Computed values

1. c-BN, lanthanum on the boron site, q = +2: PBEsol (remark: from a small supercell, whose images affect the defect strongly) shortest La–N interatomic distance 1.89 Å, spring constant for stretching between lanthanum and the closest nitrogen atom 25.8 eV/Å², d(La–N) for the 2nd–4th nearest N atoms 2.04 Å, La–N stretching force constant for the 2nd to 4th nearest N atoms 20.2 eV/Å²